{"formula": "N-containing SiO2 on Si(110)", "case": "Si dangling bond (backed by three Si, a centre of the Pb family) near the interface, 1.0 angstroms inside the silicon from interface 2", "xc": "TASK", "remark": "one site in one model; one charge is only metastable; the same calculation in HSE06 failed its lab check", "energy of the +1/0 charge transition level above the valence-band maximum of silicon [eV]": -0.23}
{"formula": "Si dangling bond (backed by two Si and one O) with P in place of the Si near the interface of Al2O3 on Si(001)", "case": "d = 0.6 Å into Si, interface 2: lower Si(001)/Al2O3", "xc": "TASK", "remark": "one site in one model; the same calculation in HSE06 missed its lab check", "energy of the -1/-2 charge transition level above the valence-band maximum of silicon [eV]": 0.62}
{"formula": "undercoordinated Si atom with three Si neighbours near the interface of a La-doped HfO2/SiO2 stack on Si(001)", "case": "interface 1 (SiO2 on the upper Si(001) face), 0.7 Å into the Si", "xc": "HSE06 hybrid DFT", "remark": "one site in one model; this method failed its lab check", "energy of the +1/0 charge transition level above the valence-band maximum of silicon [eV]": 0.02, "E_CBM(Si) − ε(+1/0) [eV]": 1.11, "E(+1/0) − EV, with EV of amorphous SiO2 [eV]": 3.95, "(+1/0) charge transition level below the CBM of amorphous SiO2 [eV]": 3.53, "E(+1/0) − EV, with EV of amorphous HfO2 [eV]": 2.36, "(+1/0) charge transition level below the CBM of amorphous HfO2 [eV]": 3.19}
{"formula": "H interstitial at the interface of coherently strained Si0.75Ge0.25 on Si(001)", "case": "depth 8.3 Å in Si0.75Ge0.25 (interface 1), 2-fold Si coordination for q = +1, 1-fold for q = -1", "xc": "HSE06 hybrid DFT", "remark": "one site in one model; a metastable level; this method missed its lab check", "energy of the 0/-1 charge transition level above the valence-band maximum of silicon [eV]": 0.48, "E_CBM(Si) − ε(0/-1) [eV]": 0.65}